Computed values

formula  space group  theory  calculated band gap [eV]
Pd₂Ag  I4/mmm  hybrid DFT (HSE06)  0.00